a single Pd adatom at an A step (with a square microfacet) of Re(0001) by transition-state theory on PBEsol with r2SCAN+rVV10's prefactor (remark: the same calculation in r2SCAN+rVV10 missed its lab check on barriers) -> terrace hopping rate per path at 25 °C 2.4e+06 s⁻¹, terrace hopping rate per path at 100 °C 3.8e+07 s⁻¹, terrace hopping rate per path at 250 °C 9.2e+08 s⁻¹, terrace hopping rate per path at 400 °C 5.4e+09 s⁻¹
wurtzite AlN (space group P63mc), Hf_{Al}-V_{N} pair, total magnetic moment 0 μB for q = +2 and 1 μB for q = +1 by HISS (remark: the pair isn't bound at some charges; this method missed its lab check) -> charge-state transition level (+2/+1) referenced to the VBM 3.32 eV, charge-state transition level (+2/+1) under the CBM 3.30 eV
CH2CH2CO(a) → CHCH2CO(a) + H(a) on the Ir(100) facet by r2SCAN+rVV10//rev-vdW-DF2 (remark: not checked against measurements) -> reaction energy for separately adsorbed reactants and products -0.30 eV
monoclinic HfO2 (space group P21/c), In on Hf's site next to interstitial Cu, charge +2, atom: In with 7 O at 2.11 to 2.34 Å and 1 Cu at 2.56 Å, part of the defect by HSE06 ΔSCF on r2SCAN geometries (remark: such values missed their lab check, which had only other elements) -> In 3d core-level binding energy shift relative to substitutional In on the Hf site in charge state -1 0.97 eV
the reaction Hf(CH3NCH2)(N(CH3)2)2(Cp)* → Hf(N(CH3)2)2(Cp)* + CH3NCH2* on Hf/N-terminated HfN(100) by optB88-vdW//rev-vdW-DF2 (remark: this method puts whole depositions too far uphill) -> reaction energy for separately adsorbed reactants and products 0.00 eV
adsorbate-free Cu (111) facet, N atom (in C2H5N; bonded to 2 C, and to Cu of the surface) of the adsorbed product of the step NMe2* → MeN=CH2* + H* (earlier: NMe2 is adsorbed alone), adsorbate coverage of 1.14 per nm² by PBEsol ΔSCF on r2SCAN+rVV10 geometries (remark: not checked against measurements; the product may have lower forms) -> core-level N 1s binding-energy shift (relative to N bonded to H and 2 C in gaseous HNMe2, after adding the adsorbate-free surface's work function) -0.88 eV
gas-phase H2S activation by Rh(CH2CHCH2)(CO) through oxidative addition to yield RhH(CH2CHCH2)(SH)(CO) by transition-state theory with Eckart tunneling on PBE0-D3(BJ)//ωB97X-D3(BJ) (remark: the same calculation in ωB97M-V missed its lab check on rates; in ωB97M-V at 300 °C it's limited by collisions, so only an upper bound; part of the path wasn't followed, so the barrier may be higher; overstated, as the saddle lies below the reactants; may be far slower at low pressure) -> common logarithm of the high-pressure limiting rate coefficient in cm³ molecule⁻¹ s⁻¹ at 100 °C -9.4, common logarithm of the high-pressure limiting rate coefficient in cm³ molecule⁻¹ s⁻¹ at 200 °C -9.3, common logarithm of the high-pressure limiting rate coefficient in cm³ molecule⁻¹ s⁻¹ at 300 °C -9.3, common logarithm of the high-pressure limiting rate coefficient in cm³ molecule⁻¹ s⁻¹ at 400 °C -9.3
amorphous indium gallium oxide with an atomic In:Ga ratio of 1:5, O atom (bonded to 1 In and 2 Ga at 1.84 to 2.26 Å), quenched sample no. 3, free of defects by HSE06 on r2SCAN geometries (remark: such values missed their lab check; a learned potential made the glass) -> oxygen-17 quadrupolar coupling C_Q 6.28 MHz
amorphous indium zinc oxide with an atomic In:Zn ratio of 1:5, O atom (bonded to 4 Zn; 1.67 Å from the defect) at interstitial H (charge +1; as a hydroxyl; nearest metals Zn at 2.3 Å, Zn at 2.4 Å, Zn at 2.5 Å, Zn at 2.5 Å and Zn at 2.8 Å) by HSE06 on r2SCAN geometries (remark: such values missed their lab check; a learned potential made the glass) -> oxygen-17 quadrupolar coupling C_Q 2.90 MHz
β-Ga2O3 (space group C2/m), Zn_{Ga}-H_{i} pair, at the Ga site with 4 O neighbors (average distance 1.84 Å), spin moment 1 μB in the +1 charge state and 0 μB in the 0 charge state by DD-r2SCAN (remark: the host also self-traps holes; such barriers missed their lab check, and real ones can be far lower) -> Marcus activation energy for hole capture by the defect in charge state 0 0.00 eV
gas-phase dissociative ionization e⁻ + Si(nBu)F3 → Si(nBu)F2 + F⁺ + 2 e⁻ by CCSD(T)//ωB97X-D3(BJ) (remark: not checked against measurements) -> thermochemical threshold at 0 K 24.45 eV
Si dangling bond (backed by two Si and one O) with added H near the interface of Al-doped HfO2/SiO2 on Si(001), 0.6 Å inside the Si from interface 1, where its top (001) surface meets SiO2 by HSE06 (remark: one site in one model) -> total spin magnetisation in charge state 0 0.00 μ_B
amorphous In-Ga-Zn oxide (In:Ga:Zn = 3:2:1), O atom (bonded to 2 In and 1 Ga; 2.57 Å from the defect) at interstitial H (charge -1; as H on metal; nearest metals Zn at 1.7 Å, In at 2.0 Å, Ga at 3.0 Å, In at 3.3 Å and Zn at 3.4 Å) by LAK on r2SCAN geometries (remark: such values missed their lab check; a learned potential made the glass; usually not the lowest form at this charge; includes a lasting rearrangement of the glass) -> oxygen-17 quadrupolar coupling C_Q 5.11 MHz
galena (PbS), Mo_{i} center by DD-RSH-CAM (remark: a lower state may be missing; spin-orbit coupling matters here, and is left out; less sure for a partly filled d or f shell; a charge may not be stable; this method missed its lab check) -> charge-state transition level (+4/+3) referenced to the VBM 0.22 eV, charge-state transition level (+4/+3) under the CBM 0.36 eV, charge-state transition level (+3/+2) referenced to the VBM 0.49 eV, charge-state transition level (+3/+2) under the CBM 0.09 eV, charge-state transition level (+2/+1) referenced to the VBM 0.58 eV, charge-state transition level (+2/+1) under the CBM 0.01 eV
O vacancy with added H near the interface of amorphous Al2O3 on SnO(001), 2.7 Å from interface 1 on the SnO side by TASK (remark: one site in one model; shallow levels aren't counted; the passivant doesn't stay bonded at the defect; includes a wider rearrangement of the stack; its depth differs with its charge) -> lowest-energy charge state over the entire SnO bandgap 3 e
near-interfacial nitrogen vacancy in the Si3N4/GaN(1-100) system, 3-coordinated site (all Si) in amorphous Si3N4, 2.5 Å away from interface 2 by TASK (remark: one site in one model; one charge is only metastable; the glass itself may hold the carrier; the same calculation in HSE06 missed its lab check) -> ε(+2/+1) − E_VBM, GaN 0.17 eV